At the DFT-r2SCAN level, Al substituting for Cu at the (211) twin boundary in θ-CuAl2 (most stable site, one antisite atom per 0.74 nm²) shows a nearest-neighbour Al-Cu distance of the antisite atom of 2.37 Å, a nearest-neighbour Al-Al distance of the antisite atom of 2.66 Å, a net Bader charge of the antisite Al of 0.87 e and a Voronoi volume of the Al antisite of 13.6 Å³.